Computed values

Calculations on Ge–Si bond cleavage in Ge(SiH3)(OH)F-SiH3 (a cluster model of SiGe) by F⁻ in aqueous solution (1 M etchant, 3 more waters treated explicitly, associative channel, distinct from the lowest-lying path found) with ωB97M-V/C-PCM//B3LYP-D4 (remark: this method missed its lab check; rough, as a constrained structure stands in for a saddle; ωB97M-V's barriers for Ge and SiGe are far above those from measured etch rates) yield an overall free-energy barrier ΔG‡ (25 °C, largest climb from the reactants or any earlier minimum) of 120.6 kJ/mol.
With ωB97M-V/C-PCM//B3LYP-D4, we obtain for the aqueous cleavage of the Ge-Si bond of GeH2-Si on an edge of a ten-atom cage cut from silicon and capped with H, as on a (100) face, with Si elsewhere (a cluster model of SiGe) by HF2⁻ (1 M etchant, +3 explicit H2O, direct reaction, no adduct formed) (remark: this method missed its lab check; ωB97M-V's barriers for Ge and SiGe are far above those from measured etch rates) an overall free-energy barrier ΔG‡ (25 °C, largest climb from the reactants or any earlier minimum) of 162.5 kJ/mol and a log10 of the pseudo-first-order Eyring rate constant per bond in s⁻¹ at 25 °C and 1 mol/L etchant of -15.7.
Calculations on the aqueous-phase oxidation of In(OH)2(H2O)-AsH2 (a model cluster for InAs) with H2O2 at the In-As bond (pathway other than the lowest located, oxidation via two or more elementary steps, 2 additional waters treated explicitly, 1 molar etchant) with ωB97M-V/C-PCM//B3LYP-D4 (remark: this method missed its lab check; probably too high, as this functional overestimates saddles with a long O-O bond; the metal has fewer neighbors than in many solids, so may react far more easily than its film; the metal may hold too few waters; ωB97M-V's barriers on metals are below measured ones) yield an overall free-energy barrier ΔG‡ (25 °C, largest climb from the reactants or any earlier minimum) of 135.4 kJ/mol.
Calculations on Si-O hydrolysis in Si(NH2)(OH)2-OSiH3 (SiON cluster model, aqueous, H3PO4-assisted) (extra explicit waters: 3, etchant: 1 M, mechanism: associative) with PBE0-D3(BJ)/SMD//B3LYP-D4 (remark: this method missed its lab check; probably overstates the barrier, as another protonated group would leave first; rough, as its top isn't a saddle) yield a Δ‡G at 25 °C (greatest increase from the reactants or any preceding local minimum, counting those off the path) of 54.2 kJ/mol and a log10 of the pseudo-first-order Eyring rate constant per bond in s⁻¹ at 25 °C and 1 mol/L etchant of 3.3.
Calculations on the wet-etch step in which H3PO4 in water breaks the Si-O bond of the SiO2 cluster model Si(OSiH3)F2-OSiH3 (etchant at 1 mol/L, no additional explicit waters, associative path other than the lowest found) with LC-ωPBE-D3(BJ)/SMD//B3LYP-D4 (remark: this method missed its lab check) yield an overall free-energy barrier ΔG‡ (25 °C, largest climb from the reactants or any earlier minimum) of 64.7 kJ/mol.
With PBE0-D3(BJ)/SMD//B3LYP-D4, we obtain for Mo-N bond breaking by aqueous HF etchant on surface-oxidized Mo nitride (surface cluster model MoO2(OH)-NHMoO2OH) (3 added explicit waters, c(etchant) = 1 mol/L, via initial addition of the new group to the metal) (remark: this method missed its lab check; the metal has fewer neighbors than in many solids, so may react far more easily than its film; the metal may hold too few waters; ωB97M-V's barriers on metals are below measured ones; forms with a further bridge, which can be much lower, were left out) an overall free-energy barrier ΔG‡ (25 °C, largest climb from the reactants or any earlier minimum) of 14.9 kJ/mol and a log10 of the pseudo-first-order Eyring rate constant per bond in s⁻¹ at 25 °C and 1 mol/L etchant of 10.2.
With LC-ωPBE-D3(BJ)/SMD//B3LYP-D4, we obtain for the Si–N bond-breaking reaction between H2F3⁻ and a cluster mimicking silicon nitride (Si(NHSiH3)(NH2)2-NH2) under aqueous conditions (1 M etchant, 3 more waters treated explicitly, associative channel, distinct from the lowest-lying path found) (remark: this method missed its lab check; ωB97M-V's Si-N barriers are far below those from measured etch rates) an overall free-energy barrier ΔG‡ (25 °C, largest climb from the reactants or any earlier minimum) of 28.8 kJ/mol.
Calculations on the wet-etch step in which HF in water breaks the Mo-O bond of the MoO3 cluster model MoO2(OH)-OMoO2OH (4 added explicit waters, c(etchant) = 1 mol/L, via initial addition of the new group to the metal) with r²SCAN-D4/SMD//B3LYP-D4 (remark: this method missed its lab check; the metal has fewer neighbors than in many solids, so may react far more easily than its film; the metal may hold too few waters; ωB97M-V's barriers on metals are below measured ones; forms with a further bridge, which can be much lower, were left out) yield an overall free-energy barrier ΔG‡ (25 °C, largest climb from the reactants or any earlier minimum) of 40.6 kJ/mol and a log10 of the pseudo-first-order Eyring rate constant per bond in s⁻¹ at 25 °C and 1 mol/L etchant of 5.7.